DFT results

When La₂CuNiO₆ [R-3, rhombohedral] is calculated with r2SCAN meta-GGA, the density ρ is 7.27 g/cm³, the ΔE vs. competing phases is -4 meV per atom, the cohesive energy is 5.73 eV/atom and the electronic DOS g(EF) is 0.15 per eV per atom.
When La2MgBi2I2 [R-3m] is calculated with HSE06 hybrid DFT, the calculated band gap Eg is 1.33 eV.